Crystal	System	Theory	Remark	Binding energy (positive if bound) relative to 2 separate atoms of interstitial H 5.8 Å into the amorphous InGaZn4O7, Fermi level at the VBM of amorphous InGaZn4O7 [eV]
near-interface Zn vacancy with 2 added H in an amorphous HfO2/amorphous InGaZn4O7 stack	a-InGaZn4O7 side of interface 1, d = 2.2 Å	r²SCAN	one site in one model; the defect moves or rebonds away from this site; includes a wider rearrangement of the stack; the passivant doesn't stay bonded at the defect; not checked against measurements	1.65